{"compound": "Ba1 O8 V2 Zr1", "space_group": "P-3m1, no. 164", "method": "r²SCAN", "electron effective mass [m_e]": 1.14}
{"compound": "Cd1 Cl6 Sb1 Tl1", "space_group": "P312, no. 149", "method": "PBEsol", "electron effective mass [m_e]": 1.15}
{"compound": "Br4 Cl2 Cs1 Li1 Zr1", "space_group": "C2, no. 5", "method": "AM05", "remark": "doubtful", "electron effective mass [m_e]": 3.37}
{"compound": "NaAsF6", "space_group": "R-3", "method": "GLLB-SC", "electron effective mass [m_e]": 1.25}
{"compound": "Ga3 In2 P3 S3", "space_group": "Pmm2, no. 25", "method": "PBEsol", "electron effective mass [m_e]": 0.15}
{"compound": "ordered AlP0.6Sb0.4", "space_group": "I-4m2, no. 119", "method": "PBEsol", "electron effective mass [m_e]": 0.38}
{"compound": "At2 H1 Y1", "space_group": "P6_3/mmc, no. 194", "method": "r2SCAN+D3(BJ)", "electron effective mass [m_e]": 0.63}
{"compound": "Al2 As5 In4 P1", "space_group": "P3m1, no. 156", "method": "PBEsol", "remark": "doubtful: the gap is so narrow that the bands may be inverted", "electron effective mass [m_e]": 0.03}
{"compound": "Al1 Au1 O2", "space_group": "Pna2_1, no. 33", "method": "OFR2", "electron effective mass [m_e]": 1.47}
{"compound": "C1 O3 Sr1", "space_group": "R3m, no. 160", "method": "LDA", "electron effective mass [m_e]": 0.79}
{"compound": "Sr2AgAs", "space_group": "Fm-3m", "method": "HSE06", "remark": "doubtful: the gap is so narrow that the bands may be inverted", "electron effective mass [m_e]": 0.14}
{"compound": "S5 Se1 Sn3", "space_group": "R3, no. 146", "method": "optB88-vdW", "electron effective mass [m_e]": 0.36}
{"compound": "Li3 P1 Te4", "space_group": "P-43m, no. 215", "method": "r²SCAN", "electron effective mass [m_e]": 0.71}
{"compound": "Bi4SSe5", "space_group": "C2/m", "method": "HSE06", "electron effective mass [m_e]": 0.17}
{"compound": "Ga2 O8 Sb1 Ta1", "space_group": "Cmmm, no. 65", "method": "PBEsol", "electron effective mass [m_e]": 0.57}
{"compound": "O1 Sb2 Sr4", "space_group": "I4mm, no. 107", "method": "TASK", "electron effective mass [m_e]": 0.26}
{"compound": "O8 Si1 Ti1 Zr2", "space_group": "Imm2, no. 44", "method": "TM", "remark": "doubtful", "electron effective mass [m_e]": 1.55}
{"compound": "B4PAsSb2", "space_group": "Amm2", "method": "PBEsol", "electron effective mass [m_e]": 0.31}
{"compound": "Ca1 F4 Pb1", "space_group": "P4/mmm, no. 123", "method": "SCAN+rVV10", "electron effective mass [m_e]": 0.85}
{"compound": "B2 O4 Zn1", "space_group": "C2/c, no. 15", "method": "r²SCAN", "electron effective mass [m_e]": 0.54}
{"compound": "H1 Ta1 Te2", "space_group": "R3m, no. 160", "method": "rVV10", "electron effective mass [m_e]": 0.45}
{"compound": "Cu1 La2 Li1 O2 Te2", "space_group": "P-4m2, no. 115", "method": "r2SCAN+D4", "remark": "doubtful", "electron effective mass [m_e]": 0.57}
{"compound": "Ag2 Ge1 Hg1 S1 Se3", "space_group": "Cm, no. 8", "method": "HLE16", "electron effective mass [m_e]": 0.16}
{"compound": "In6 S2 Se1 Te3", "space_group": "P1, no. 1", "method": "r2SCAN+D3(BJ)", "electron effective mass [m_e]": 0.22}
{"compound": "Mg1 Se7 Y4", "space_group": "Cm, no. 8", "method": "r²SCAN", "electron effective mass [m_e]": 0.57}
{"compound": "ZnCdP4", "space_group": "Pc", "method": "r²SCAN", "electron effective mass [m_e]": 0.55}
{"compound": "Hf1 O3 Sn1", "space_group": "R-3c, no. 167", "method": "LDA", "electron effective mass [m_e]": 0.41}
{"compound": "ordered Mg0.4Zn0.6Se0.8Te0.2", "space_group": "Imm2, no. 44", "method": "r²SCAN", "electron effective mass [m_e]": 0.16}
{"compound": "Lu1 Mg2 Nb1 O6", "space_group": "R3, no. 146", "method": "optB86b-vdW", "remark": "doubtful", "electron effective mass [m_e]": 2.22}
{"compound": "Ge1 Mg1 O4 Zn1", "space_group": "Imma, no. 74", "method": "HLE16", "electron effective mass [m_e]": 0.35}
{"compound": "LuTaO4", "space_group": "Cmcm", "method": "MVS", "electron effective mass [m_e]": 0.54}
{"compound": "Na2ScCl5", "space_group": "P4/mmm", "method": "r²SCAN", "remark": "doubtful", "electron effective mass [m_e]": 2.91}